Co-Au-Sn compound CoAu3Sn6 (space group P2_1/c) | r²SCAN | first-neighbor distance r(Co–Sn) 2.57 angstrom | first-neighbor distance r(Au–Sn) 2.75 angstrom
AgIn5Se4S4 (space group P-42m) | HSE | theoretical smallest direct gap 1.37 eV | theoretical SOC-corrected band gap 1.20 eV
Ta-W-Al compound Ta6WAl (space group Pm-3) | r²SCAN | mean Bader atomic volume of tantalum 17.4 Å3 | mean Bader atomic volume of tungsten 21.4 Å3 | mean Bader atomic volume of aluminum 14.5 Å3
Sr-Ir-In compound SrIrIn6 (space group P4/mmm) | r²SCAN | real part of the dielectric function at 633 nm 1.1 | ε_2 at 633 nm 23
strontium indium oxide Sr6In2O (space group Fm-3m) | r²SCAN | absorption cross section per unit volume of a small sphere in water from 400 to 700 nm 31 μm²/μm³ | absorption cross section per unit volume of a small sphere in water from 700 to 1350 nm 5.6 μm²/μm³
NaCl-type potassium iodide | r2SCAN+rVV10 | K 3p electron count per atom (filled states) 6.0 | VBM-referenced center of mass of the occupied K 3p partial DOS -12.25 eV | I 5p electron count per atom (filled states) 5.7 | VBM-referenced center of mass of the occupied I 5p partial DOS -0.58 eV
enstatite (magnesium metasilicate) | r²SCAN | energy separation between the two highest valence bands 0.00 eV
Cu2AsTe4 (space group P-42m) | r2SCAN+rVV10 | Cu 3d partial density of states at the Fermi level per eV per Cu atom 0.31 | As 4s partial density of states at the Fermi level per eV per As atom 0.074 | As 4p partial density of states at the Fermi level per eV per As atom 0.15 | Te 5s partial density of states at the Fermi level per eV per Te atom 0.014 | Te 5p partial density of states at the Fermi level per eV per Te atom 0.73
Hf-Nb-Rh compound Hf4NbRh3 (space group Pmmm) | r²SCAN | interband imaginary permittivity ε″ at 0.5 eV 74 | interband imaginary permittivity ε″ at 0.75 eV 54 | interband imaginary permittivity ε″ at 1 eV 48 | interband imaginary permittivity ε″ at 1.25 eV 35 | interband imaginary permittivity ε″ at 1.5 eV 28 | interband imaginary permittivity ε″ at 2 eV 19
LaMgAuGa (space group F-43m) | r²SCAN | incompressibility 69 GPa
calcium ruthenium fluoride Ca2RuF8 (space group C2/m) | r²SCAN | Ru 4d electron count per atom (filled states) 5.6 | VBM-referenced center of mass of the occupied Ru 4d partial DOS -3.79 eV | F 2p electron count per atom (filled states) 5.6 | VBM-referenced center of mass of the occupied F 2p partial DOS -4.14 eV
Pb2As2O5 (space group P2_1/c) | r²SCAN | hole mass 3° off the a-axis 1.7 m_0 | hole eff. mass (b direction) 2.6 m_0 | hole effective mass at 3° from the normal to the ab plane 24 m_0